DFT results

[DFT-PBEsol] Mg4Sn3 [Immm, orthorhombic]: bulk modulus = 48 GPa